Compound  Case  Theory  Remark  Lowest unoccupied level of the slab (after the step, with any gaseous product gone, relative to vacuum) [eV]
otherwise H-terminated Si(110)  reaction Si2H5* + H* → SiH2* + SiH4(g) (elimination from an adsorbed fragment; the group's SiH3 leaves with the other site's H, and its Si atom bonds to that site) at two bonded surface atoms (Si-Si2H5 and Si-H), 1.25 nm² surface cell  HSE06-D3(BJ)//r2SCAN+rVV10  its k-points omit Γ, so the gap may be too wide  -2.98